Computed values

1. (100) face of TiN with no adsorbed species, one impact of a neutral 50 eV Ar atom, incident at 55° from the normal, on a line that passes 1.89 Å from N at the top and 1.72 Å from Ti 0.2 Å below the top, slab at 0 K, depths below the host's highest atom, negative above it: r2SCAN molecular dynamics (remark: one trajectory, not a mean) kinetic energy of the substrate at t = 26.1 fs 0.43 eV, kinetic energy of the substrate at t = 30.5 fs 1.02 eV, kinetic energy of the substrate at t = 43 fs 8.84 eV, kinetic energy of the substrate at t = 60.7 fs 11.88 eV, kinetic energy of the substrate at t = 86.8 fs 11.60 eV, kinetic energy of the substrate at t = 106.1 fs 13.63 eV
2. H-covered Si(111) with one H adsorbed on each first-layer Si atom, one impact of a neutral 25 eV Ar atom, incident along the normal, on a line that passes 1.72 Å from H 1.5 Å above the top and 1.72 Å from Si at the top, slab at 0 K, depths below the host's highest atom, negative above it: r2SCAN molecular dynamics (remark: one trajectory, not a mean) kinetic energy of the substrate at t = 1.2 fs 0.00 eV, kinetic energy of the substrate at t = 7.1 fs 0.00 eV, kinetic energy of the substrate at t = 13 fs 0.04 eV, kinetic energy of the substrate at t = 19 fs 0.30 eV, kinetic energy of the substrate at t = 25.1 fs 0.37 eV, kinetic energy of the substrate at t = 31.4 fs 0.64 eV